Relaxed structures from a DFT study of O3 adsorbed on bare tetragonal SrTiO3(001), SrO-ended

They can include metastable forms and reference structures, such as a clean host or a free molecule. Learned potentials proposed many of the starting structures, and made any amorphous part.

A slab (O59Sr24Ti16), relaxed in r2SCAN+rVV10 with the first 40 atoms held:
99
Lattice="11.0046 0 0 0 11.0046 0 0 0 25" pbc="T T F"
O 5.495 0.001 5
O 10.998 0.001 5
O 2.754 2.752 5
O 8.257 2.752 5
O 5.495 5.503 5
O 10.998 5.503 5
O 2.754 8.255 5
O 8.257 8.255 5
Sr 2.751 0.003 5.193
Sr 8.253 0.003 5.193
Sr 5.499 2.754 5.193
Sr 11.001 2.754 5.193
Sr 2.751 5.505 5.193
Sr 8.253 5.505 5.193
Sr 5.499 8.256 5.193
Sr 11.001 8.256 5.193
Ti 5.501 0.002 6.918
Ti 11.003 0.002 6.918
Ti 2.749 2.753 6.918
Ti 8.252 2.753 6.918
Ti 5.501 5.505 6.918
Ti 11.003 5.505 6.918
Ti 2.749 8.256 6.918
Ti 8.252 8.256 6.918
O 4.061 1.313 6.957
O 9.564 1.313 6.957
O 1.31 1.441 6.95
O 6.812 1.441 6.95
O 4.188 4.064 6.958
O 9.69 4.064 6.958
O 1.437 4.192 6.951
O 6.939 4.192 6.951
O 4.061 6.816 6.957
O 9.564 6.816 6.957
O 1.31 6.943 6.95
O 6.812 6.943 6.95
O 4.188 9.567 6.958
O 9.69 9.567 6.958
O 1.437 9.694 6.951
O 6.939 9.694 6.951
Sr 2.795 0.005 8.933
O 5.505 0.002 8.911
Sr 8.209 0.005 8.927
O 2.695 2.698 8.929
O 8.255 2.74 8.91
Sr 5.49 2.751 8.925
Sr 11 2.803 8.924
O 0.005 5.502 8.911
Sr 2.745 5.501 8.921
O 5.517 5.514 8.893
Sr 8.248 5.495 8.919
Sr 0.005 8.211 8.928
O 2.733 8.259 8.91
Sr 5.495 8.251 8.922
O 8.283 8.293 8.924
O 0.021 0.018 8.955
Ti 0.02 0.022 10.831
O 4.052 4.206 10.801
O 6.952 6.805 10.848
O 4.2 6.945 10.848
O 6.945 1.302 10.877
O 4.187 1.436 10.879
O 9.721 1.465 10.901
Ti 8.254 2.748 10.918
O 1.287 4.04 10.895
O 6.797 4.054 10.853
O 9.537 4.218 10.866
Ti 5.488 5.489 10.886
Ti 11.001 5.495 10.93
O 1.447 6.799 10.882
O 9.707 6.961 10.875
Ti 8.235 8.229 10.938
Ti 2.747 8.253 10.919
O 1.308 9.566 10.903
O 6.814 9.562 10.88
O 4.071 9.685 10.867
O 9.57 9.722 10.941
Ti 5.495 11.002 10.921
Ti 2.75 2.755 10.973
O 1.423 1.275 11.111
Sr 5.494 8.222 12.647
Sr 8.177 0.003 12.696
Sr 5.505 2.771 12.662
Sr 2.781 5.503 12.662
Sr 8.223 5.492 12.653
Sr 0.008 8.198 12.688
O 8.22 2.784 12.816
Sr 10.944 2.827 12.762
O 2.896 2.893 12.818
O 5.496 5.502 12.802
O 10.979 5.5 12.83
O 2.79 8.223 12.817
O 8.212 8.21 12.826
O 10.689 10.717 12.836
Sr 2.852 10.945 12.776
O 5.496 10.992 12.83
O 1.029 1.016 14.458
O 1.776 0.152 15.152
O 0.186 1.782 15.155
